First-principles data

Within HSE06 ΔSCF on r2SCAN geometries, a Zn atom (neighbours O at 1.99, 2.00 and 2.17 Å; H at 1.73 Å; nearest metal Zn at 2.72 Å; 1.73 Å from the defect) at an O vacancy holding one H (charge -1; as H on metal; the missing O was bonded to 2 In and 2 Zn; nearest metals Zn at 1.8 Å, In at 2.1 Å, Zn at 2.1 Å, In at 2.4 Å and Ga at 3.3 Å) in amorphous InGaZnO₄ quenched at 270 K/ps (remark: not checked against measurements; a learned potential made the glass; it may ionize in a larger cell; metals trap two of the electrons, and in HSE06 such forms are almost never as stable as charge +1; without the cell's charged background, about 0.2 eV higher per unit of positive charge) is found to have a core-level Zn 2p binding-energy shift (relative to its element's mean in the defect-free film) of 0.19 eV.